Compound	Space group	Method	Spectral reflectance R(λ) at 450 nm [%]	Spectral reflectance R(λ) at 550 nm [%]	Spectral reflectance R(λ) at 633 nm [%]	Spectral reflectance R(λ) at 650 nm [%]
RuMnBaAs2	No. 119	r2SCAN	39	39	42	43
Sc2GeP	No. 166	r2SCAN	43	44	49	46